Simulation summary

Calculations on orthorhombic Fe<sub>2</sub>CoPtB<sub>2</sub>(1 1 0) (space group Fmm2) (slab thickness = 3.7 Å) with hybrid DFT (HSE06) yield a net magnetic moment of 1.27 μB/atom.
Calculations on the Ti<sub>Hf</sub> defect in cubic MgHfPd<sub>2</sub> (space group Fm-3m) (on 1 of 8 sublattice sites) with DFT (PBEsol) yield a density of states within about 0.4 eV of the Fermi level of 0.626 states/eV per atom.
Calculations on SrMgAg2Ga2 (space group P-3m1) with DFT (PBEsol) yield a formation energy of -0.34 eV/atom.
With DFT (LDA), we obtain for a (101)-oriented film of IrAuSn<sub>4</sub> (~11 Å thick ({111} of the parent cubic lattice), outermost Sn replaced by Ge) a work function of 4.67 eV.
Calculations on the Al<sub>Sb</sub> defect (site 1 of 2) in tetragonal Ca<sub>8</sub>BiSb<sub>5</sub> (space group I-4) (on 1 of 10 sublattice sites) with hybrid DFT (HSE06) (remark: doubtful: it includes the strain energy of another functional's geometry) yield a substitution energy of 1.56 eV.
With BLYP+D3(BJ), we obtain for the (11-20) surface of InGa2AlP4 (space group P3m1) (3.9 Å film) a computed smallest direct gap of 2.160 eV.
Calculations on Sc3Ru2Co (space group Cmmm) with SevenNet-0 (machine-learned potential) yield a volume of 16.2 Å³/atom.
Calculations on trigonal Cs<sub>2</sub>PdTeO<sub>6</sub> (space group P-3m1) with DFT (r2SCAN) (remark: doubtful) yield a hole mass (harmonic mean over directions) of 5.727 m_e.
Calculations on the Si<sub>Ti</sub> defect (12-fold site) in tetragonal Ti<sub>5</sub>Se<sub>4</sub> (space group I4/m) (on 1 of 15 sublattice sites) with DFT (r2SCAN) yield a lattice constant a of 9.793 Å, a lattice constant c of 3.407 Å, a mean distance from the doped site to its 12 nearest neighbours of 2.820 Å and a change in volume per atom of -0.252 %.
With DFT (r2SCAN), we obtain for TaV8Mo (space group C2/m) a density of 8.127 g/cm³, a mean distance to the nearest neighbour of 2.530 Å, a lattice constant a of 12.47 Å, a lattice constant b of 4.272 Å, a lattice constant c of 5.305 Å and a β of the conventional cell of 98.20 °.
With HSE12s, we obtain for hexagonal SrGaSi(11-20) (space group P-6m2) (slab thickness = 4.2 Å) a computed band gap of 0.00 eV.
With DD-r2SCANH, we obtain for Ba2TaN3 (space group C2/c) a computed widest gap near the Fermi level of 3.469 eV and a computed gap between filled and empty levels of 3.469 eV.
Calculations on hexagonal diiron silicide(10-10) (space group P-62m) (slab thickness = 22.2 Å) with DFT (r2SCAN) yield a mean distance to the nearest neighbour of 2.342 Å, a distance between the film's outermost nuclei of 20.44 Å and a shortest distance between two atoms of 2.259 Å.
Calculations on tetragonal MgWRh<sub>2</sub>(1 1 0) (space group P4/mmm) (slab thickness = 6.1 Å) with r2SCAN+SOC yield a work function of 4.41 eV.
With hybrid DFT (HSE06), we obtain for orthorhombic TaPd<sub>6</sub>Cu<sub>5</sub> (space group Cmmm) (remark: doubtful: it includes the strain energy of another functional's geometry) a formation energy of -0.34 eV/atom.
With DFT (LDA), we obtain for tetragonal Sc<sub>3</sub>Pd<sub>2</sub> (space group P4/mbm) (remark: doubtful: it includes the strain energy of another functional's geometry) a formation energy of -0.68 eV/atom.